First-principles data

formula & space group & method & result \\
\hline
YPtBi & F-43m & the RPA on a second structure type (on r²SCAN's orbitals) & relative energy of the ZrBeSi-type phase in the random-phase approximation 291 meV/atom \\
La1 Ni1 Sb1 & F-43m & the RPA on a second structure type (on r²SCAN's orbitals) & relative energy of the ZrBeSi-type phase in the random-phase approximation -21 meV/atom \\
MgAgSb & F-43m & the RPA on a second structure type (on r²SCAN's orbitals) & relative energy of the ZrBeSi-type phase in the random-phase approximation 162 meV/atom; absolute RPA energy difference relative to the ZrBeSi-type structure 162 meV/atom \\
half-Heusler ScPtSb & F-43m & the RPA on a second structure type (on r²SCAN's orbitals) & relative energy of the ZrBeSi-type phase in the random-phase approximation 355 meV/atom \\
half-Heusler MnNiSb & - & the RPA on a second structure type (on r²SCAN's orbitals) & relative energy of the ZrBeSi-type phase in the random-phase approximation 163 meV/atom; absolute RPA energy difference relative to the ZrBeSi-type structure 163 meV/atom \\
Mg1 Sn1 Zn1 & F-43m & the RPA on a second structure type (on r²SCAN's orbitals) & relative energy of the ZrBeSi-type phase in the random-phase approximation 78 meV/atom; absolute RPA energy difference relative to the ZrBeSi-type structure 78 meV/atom \\
ZrCuIn & F-43m & the RPA on a second structure type (on r²SCAN's orbitals) & relative energy of the ZrBeSi-type phase in the random-phase approximation -11 meV/atom \\
ZrAuIn & F-43m & the RPA on a second structure type (on r²SCAN's orbitals) & relative energy of the ZrBeSi-type phase in the random-phase approximation 37 meV/atom \\
Cd1 Cu1 P1 & F-43m & the RPA on a second structure type (on r²SCAN's orbitals) & relative energy of the ZrBeSi-type phase in the random-phase approximation -58 meV/atom \\